Task: estimate the r²SCAN result for the point defect Ni(Pd) (8-fold site) in Mg3Pd4Al2 in No. 164 (1 in 16).
Answer: a 4.358 angstrom, c-axis lattice parameter 8.357 angstrom, doped-site bond distance d_avg, averaged over the 8 nearest neighbours 2.606 angstrom and change in average atomic volume -0.757 %

Q: What does r²SCAN give for Mg8Pt2Ni in No. 12?
A: The a is 15.14 angstrom, the unit cell dimension b is 4.473 angstrom, the c-axis lattice parameter is 6.265 angstrom, the mass density is 5.393 g/cm³, the nearest-neighbor distance averaged over all atoms is 2.643 angstrom and the β (conventional cell) is 111.0 degrees.

Task: estimate the r²SCAN result for the point defect As(Se) in Cd2SeTe in No. 26 (1 in 8).
Answer: a 4.485 angstrom, unit cell dimension b 7.738 angstrom, c-axis lattice parameter 7.347 angstrom, doped-site bond distance d_avg, averaged over the 4 nearest neighbours 2.592 angstrom and change in average atomic volume -0.223 %

Q: What does r²SCAN give for the point defect Ga(Zn) (site 2 of 4) in BeZn4Se3Te2 in No. 44 (1 in 12)?
A: The a is 4.058 angstrom, the unit cell dimension b is 4.115 angstrom, the c-axis lattice parameter is 28.90 angstrom, the doped-site bond distance d_avg, averaged over the 4 nearest neighbours is 2.651 angstrom and the change in average atomic volume is 1.353 %.